DFT results

Q: What does LDA give for a two-dimensional crystal of MoTe$_{2}$ (molybdenum ditelluride) (two layers, turned 180°, Te over a hollow)?
A: The calculated smallest direct gap is 1.132 eV.